1. Ti5TaSn2 (space group I4/mmm): DFT-r2SCAN magnetisation 0.10 T, spin polarisation at Fermi level -8 %
2. cesium rubidium plutonium chloride CsRb₂PuCl₅ (space group Immm): r²SCAN+rVV10 magnetisation 0.21 T, spin polarisation at Fermi level 76 %
3. MnNa₂S₆Sb₂ (space group C2/m): DFT-r2SCAN magnetisation 0.16 T, spin polarisation at Fermi level 27 %
4. strontium neptunium zirconium oxide SrNpZrO₆ (space group P3̄1c): r²SCAN+U magnetisation 0.082 T
5. Fe-Ni compound Fe₃Ni₄ (space group Immm): DFT-r2SCAN magnetisation 1.72 T, spin polarisation at Fermi level -63 %
6. copper manganese sulfide Cu₂MnS₃ (space group Cmc2₁): DFT-r2SCAN magnetisation 0.32 T, spin polarisation at Fermi level 90 %
7. zinc nickel oxide ZnNi₂O₄ (space group Cm): r²SCAN+U magnetisation 0.11 T
8. cesium uranium sulfide CsU₂S₄ (space group P2/m): r²SCAN+rVV10 magnetisation 0.25 T, spin polarisation at Fermi level 100 %